{"compound": "ordered In0.25Ga0.75As0.5Sb0.5", "space_group": "Amm2", "system": "at 2 GPa", "method": "HSE06", "theoretical min. direct gap [eV]": 0.363}